Computed values

| Formula | Space group | Functional | Misfit strain for the best symmetry-preserving match to Ni(111) [%] | MCIA on the nickel (111) substrate for mismatch up to 2% [Å²] | in-plane strain for the best simple symmetry-conserving match to the nickel (111) substrate [%] | in-plane strain for the best simple epitaxial match to the nickel (111) substrate [%] |
|---|---|---|---|---|---|---|
| CrNiO3 | R32 | r²SCAN+U | 0.6 | 21 | 0.6 | 0.6 |